(101) surface of α-cristobalite SiO2 with a single-silanol density of 4.9 nm⁻², Cl atom (bonded to In; accepting an H bond from O; one of 3 alike) of intact adsorbed InCl3, coverage = 0.61/nm2
functional: PBEsol ΔSCF on r2SCAN+rVV10 geometries
remark: its lab check passed, but had no case like this
binding energy E_b of the chlorine 2p3/2 level with respect to the vacuum level of the surface without adsorbates (calibrated to one measured line): 204.91 eV

amorphous 2:1:1 indium-gallium-zinc oxide, O atom (bonded to 4 In; 3.02 Å from the defect) at interstitial H (charge +1; as a hydroxyl; nearest metals Zn at 2.5 Å, In at 2.6 Å, In at 2.7 Å, In at 2.9 Å and In at 3.2 Å)
functional: LAK on r2SCAN geometries
remark: such values missed their lab check; a learned potential made the glass
¹⁷O quadrupolar coupling constant C_Q: 2.44 MHz

α-Al2O3 (space group R-3c), Na on Al's site
functional: r2SCAN with HSE06 band edges + a polaron self-interaction correction
remark: the host's gap may be too narrow
E(-1/-2) - E_VBM: 2.51 eV
E_CBM - E(-1/-2): 5.60 eV

bare W(110) versus amorphous SiO2 with 4.1 OH per nm², initial uptake of HfI4 after the inhibitor trimethoxy(propyl)silane (100 Pa; a layer with a one-molecule gap in each cell wherever it stays), precursor at 10 Pa
functional: transition-state theory on r2SCAN+rVV10 (no better than guessing on published processes)
remark: this method missed its lab check on sticking probabilities; first steps on ideal surfaces, not a film's selectivity; one patch of a glass that a learned potential made; the reference surface relaxed to a lower form; the slab has a lower form; this approach missed its lab check on selectivity
log10 of the uptake selectivity for W(110) over SiO2 (ratio of rates) at 150 °C: 0.0

pristine Ru(0001), bis(ethylcyclopentadienyl)ruthenium adsorbed on a full inhibitor layer of C6H6 (bound by C6H6 → C6H6*; 2.5 per nm²), 1.57 nm² supercell, gas pressure 10 Pa
functional: transition-state theory on rev-vdW-DF2//r2SCAN+rVV10
remark: not checked against measurements; with estimated vibrations
lg θ_eq for molecular adsorption at 250 °C, with no reactions considered: -8.5

amorphous hydrogenated carbon (a-C:H) containing 36 at.% hydrogen (C96H54 model), reaction C=C + HF → C(F)-CH of one molecule with one C=C bond, mean from a sample of 3 typical bonds
functional: r2SCAN on r2SCAN+rVV10 geometries
remark: barely checked against measurements; the glass is a bond-switching model; probably about 0.2 eV too low, to judge by coupled cluster on molecules
energy of the transition state with respect to the separated reactants (free molecule and glass): 1.93 eV
energy barrier relative to the most stable pre-reaction complex at the bond: 1.76 eV

polar orthorhombic (Pca21) Hf0.5Zr0.5O2 with Ge on 6.25% of the cation sites, (111) film at +1% biaxial strain, one quasi-random Hf15Zr15Ge2O64 cell, uniform polarization reversal through the tetragonal structure
functional: HSE06 on r2SCAN+rVV10 geometries
remark: not checked against measurements; the tetragonal structure is distorted
polarization switching barrier: 28.0 meV per formula unit

a free-standing (101) film of 8 cation layers cut from polar orthorhombic (Pca21) Hf0.5Zr0.5O2, polar axis c, Hf and Zr in alternate planes, with 1 × (Cl⁻ added on the positive face and H⁺ added on the negative face) per 37 Å² cell
functional: r2SCAN on r2SCAN+rVV10 geometries
remark: not checked against measurements; sensitive to the arrangement of H
vacuum level difference between the polar faces (positive minus negative): 1.36 eV